First-principles data

Formula, Symmetry, Case, Functional, Remark, Work function Φ [eV]
Fe3SnGe, -, "slab model of the (10-11) surface, ca. 8 Å thick, in the ordered crystal's own setting, outermost Fe sites occupied by Ru", GGA-PBEsol, -, 4.56
Co3PtNi2, -, "slab model of the (100) surface, film thickness ~11 Å, plane indexed on the ordered lattice", HISS, "doubtful: the k-mesh, or the interpolation on it, may be too coarse", 4.23
orthorhombic nickel diselenide (001), -, 5.4 Å slab, LDA, -, 4.91
Y3AsS2, P-3m1, "(11-20) surface, 3.9 Å film", GGA-PBEsol, -, 2.91
MnGe2, I4/mcm, "(101) surface, 13.2 Å film", r²SCAN, -, 4.46
ZrNb2Mo2, -, "slab model of the (001) surface, ca. 9 Å thick, in the ordered crystal's own setting, outermost Mo sites occupied by Ta", HSE, -, 4.80
CaAlSi (100), "I4_1md, No. 109", 8.4 Å slab, BEEF-vdW, -, 3.88
HfCrS2Te2, "P2/m, No. 10", "2D slab, 2-layer-thick film", GGA-PBEsol, -, 5.31
ordered CaIrGa0.5Al0.5 (001), "C2/c, No. 15", 8.3 Å slab, SG4, -, 3.44
Sc2HfRu3 (101), "P4/mmm, No. 123", 12.1 Å slab, rev-vdW-DF2, -, 3.81
UCoP2 (100), "P4/nmm, No. 129", 5.5 Å slab, PBEsol+SOC, -, 3.79
ordered Hf0.5Zr0.25Ti0.25N (11-20), "P3m1, No. 156", 7.7 Å slab, r²SCAN, -, 3.95